{"compound": "clean (010) face of orthorhombic NiSi (Pnma, shortest axis b)", "system": "surface Ni atom (bonded to 6 Si, and to Zn of the adsorbate; 1.4 Å below the adsorbate-free surface's top heavy atom) beside reacted ZnEt2 (split into C2H5Zn (on Ni and Si) and C2H5 (on Si)), adsorption density 0.44 nm⁻²", "method": "r2SCAN ΔSCF on r2SCAN+rVV10 geometries", "remark": "its lab check passed, but had no case like this; the thin slab distorts; the surface is metastable, as it has a lower form; other products may be lower", "ΔBE(Ni 2p3/2) vs. the substrate peak [eV]": -0.30, "initial-state part of BE(Ni 2p3/2) − BE(substrate Ni 2p3/2) [eV]": -0.24, "Ni 2p3/2 XPS shift due to final-state effects, measured from the substrate's own peak [eV]": -0.06}